HSE06 hybrid DFT run on YScIn6 in P4/mmm finished: formation energy = -0.4 eV atom⁻¹
PET-MAD-S 1.6 (machine-learned potential) run on Al3NP2 in P-4m2, no. 115 finished: formation energy = -0.8 eV atom⁻¹
HSE06 hybrid DFT run on strontium carbide (SrC2) in P4_2/mnm, no. 136 (remark: doubtful: it includes the strain energy of another functional's geometry) finished: formation energy = 0.0 eV atom⁻¹ [observed: SrC2 (I4/mmm): formation enthalpy -18 kcal/mol (298 K)]
MS-B86bl run on Se6TaTe2Ti3 in P2/m, no. 10 (remark: doubtful: it includes the strain energy of another functional's geometry) finished: formation energy = -0.9 eV atom⁻¹
LAK run on Pd2Mg3 in P-3m1 finished: formation energy = -0.5 eV atom⁻¹
DFT-LDA run on grossite calcium dialuminate finished: formation energy = -3.4 eV atom⁻¹ [observed: formation enthalpy -3.4496 eV/atom (298 K)]
r2SCAN+SOC run on CMoNTi in R-3m, no. 166 finished: formation energy = -0.8 eV atom⁻¹
RPA@r2SCAN run on KNa2RbSe2 in P4mm, no. 99 finished: formation energy = -1.3 eV atom⁻¹
r2SCAN+D3(BJ) run on AgCuGa in P-6m2, no. 187 finished: formation energy = 0.0 eV atom⁻¹
HSE06 hybrid DFT run on Cd2GeN4Sn in I-4, no. 82 finished: formation energy = 0.1 eV atom⁻¹
SevenNet-l3i5 (machine-learned potential) run on BaEu4Y in P4/mmm, no. 123 finished: formation energy = 0.0 eV atom⁻¹
WC run on La2ScRhZn2 in I4/mmm (remark: doubtful: it includes the strain energy of another functional's geometry) finished: formation energy = -0.3 eV atom⁻¹
r2SCAN+D3(BJ)-ATM run on CdCsLiO2 in C2/m, no. 12 (remark: doubtful: it includes the strain energy of another functional's geometry) finished: formation energy = -1.5 eV atom⁻¹
RPA@r2SCAN run on BeNaP in P-6m2, no. 187 finished: formation energy = -0.6 eV atom⁻¹
r2SCAN meta-GGA run on YTi2InC in P4/mmm finished: formation energy = -0.6 eV atom⁻¹
PET-OMat-S (machine-learned potential) run on CdP2Pb in I-42d, no. 122 finished: formation energy = 0.1 eV atom⁻¹
HSE06 hybrid DFT run on Br2HK in R-3m, no. 166 finished: formation energy = -1.1 eV atom⁻¹
PET-OMat-S (machine-learned potential) run on CoPdW in Cmcm, no. 63 finished: formation energy = 0.0 eV atom⁻¹
HSE06 hybrid DFT run on Ca3PbSe6Sn2 in C2/m, no. 12 finished: formation energy = -1.3 eV atom⁻¹
HSE06 hybrid DFT run on Ca3GeN3 in R-3 finished: formation energy = -0.8 eV atom⁻¹
r2SCAN meta-GGA run on RhS6Sc3 in R-3, no. 148 finished: formation energy = -1.7 eV atom⁻¹
MS1 run on Br2Cl2Li2Mg in Cmmm, no. 65 finished: formation energy = -1.8 eV atom⁻¹
r2SCAN meta-GGA run on Ba2LaO6Ta in Fm-3m, no. 225 finished: formation energy = -3.4 eV atom⁻¹
DFT (PBEsol) run on CuGe2LaNi in I-4m2, no. 119 finished: formation energy = -0.7 eV atom⁻¹
PET-MAD-S 1.6 (machine-learned potential) run on AsGaIn2P2 in I-4m2, no. 119 finished: formation energy = -0.4 eV atom⁻¹
HSE06 hybrid DFT run on CuRh3Al4 in Pmmm finished: formation energy = -1.1 eV atom⁻¹
DFT-LDA run on CaNi2PtAl2 in Cmmm finished: formation energy = -0.7 eV atom⁻¹
r2SCAN+SOC run on Au3SbSe4 in I-42m, no. 121 finished: formation energy = 0.0 eV atom⁻¹
r2SCAN meta-GGA run on Pd6SbTa in P4/mmm, no. 123 finished: formation energy = -0.4 eV atom⁻¹
TPSS run on BaNOY in P4/mmm, no. 123 finished: formation energy = -1.8 eV atom⁻¹
r2SCAN meta-GGA run on CsS2Sc in P6_3/mmc, no. 194 finished: formation energy = -2.0 eV atom⁻¹
HSE06 hybrid DFT run on AuCaLa2 in R-3m, no. 166 finished: formation energy = -0.3 eV atom⁻¹